DFT results

Within r²SCAN ΔSCF on r²SCAN+rVV10 geometries, a surface Al atom (bonded to 4 N; 0.8 Å below the surface's top heavy atom; one of 6 alike) of clean AlN(10-10) slab (remark: its lab check passed, but had no case like this) is found to have an Al 2p3/2 chemical shift referenced to the substrate's own Al 2p3/2 line of -0.39 eV, an initial-state component of the Al 2p3/2 binding energy shift with respect to the substrate line of -0.55 eV and a final-state contribution to the Al 2p3/2 core-level shift relative to the substrate peak of 0.16 eV. A surface Al atom (bonded to 3 O, and to O of the adsorbate; 0.3 Å above the adsorbate-free surface's top heavy atom) beside reacted hexafluoroacetylacetone (enol) (split into C5HF6O2 (on Al) and H (on O)) on bare α-Al2O3(0001) (coverage 0.73 per nm²) was studied in r²SCAN ΔSCF on r²SCAN+rVV10 geometries (remark: its lab check passed, but had no case like this; other products may be lower), where its Al 2p3/2 chemical shift referenced to the substrate's own Al 2p3/2 line equals 0.23 eV, its initial-state component of the Al 2p3/2 binding energy shift with respect to the substrate line equals -0.11 eV and its final-state contribution to the Al 2p3/2 core-level shift relative to the substrate peak equals 0.34 eV. Within RPBE ΔSCF on r²SCAN+rVV10 geometries, a surface Al atom (bonded to 6 Ru and 3 Al, and to 2 C of the adsorbate; 0.3 Å below the adsorbate-free surface's top heavy atom) beside reacted HfCp(NMe2)3 (split into C11H22HfN3 (on Al and Ru) and H (on Ru)) on clean RuAl(110) slab (adsorption density 1.00 nm⁻²) (remark: its lab check passed, but had no case like this; other products may be lower) is found to have an Al 2p3/2 chemical shift referenced to the substrate's own Al 2p3/2 line of 0.30 eV. Within r²SCAN ΔSCF on r²SCAN+rVV10 geometries, a surface Al atom (bonded to 6 Ni and 4 Al, and to Co of the adsorbate; level with the adsorbate-free surface's top heavy atom) beside intact adsorbed CoCp(CO)2 on clean NiAl(110) slab (adsorption density 1.08 nm⁻²) (remark: its lab check passed, but had no case like this) is found to have an Al 2p3/2 chemical shift referenced to the substrate's own Al 2p3/2 line of -0.07 eV, an initial-state component of the Al 2p3/2 binding energy shift with respect to the substrate line of 0.08 eV and a final-state contribution to the Al 2p3/2 core-level shift relative to the substrate peak of -0.15 eV.